Formula	Symmetry	Theory	Shear modulus of elasticity [GPa]	Young's modulus [GPa]
ordered ZnIn0.75Ga0.25AsTe	P1	r²SCAN+rVV10	27	70
TlHf2N3	P-3m1	r2SCAN	72	185
Cd6HfO8	Fm-3m	r2SCAN	48	128
V3NiO	Cmcm	r2SCAN	66	175
Ni3SiH	P4/mbm	r2SCAN	74	199
ordered Ga0.75Al1.25O3	Cm	r2SCAN	100	255
La8O8NS2F	P2/m	r2SCAN	47	124
Pt4Cu3	P63/mmc	r2SCAN	78.1	210
FePt4	I4/m	r2SCAN	76	208
Al32AsP31	P-43m	r2SCAN	51	129
CuMoN2	P-6m2	r2SCAN	66	181
ScGaTeO6	P321	r²SCAN+rVV10	86	225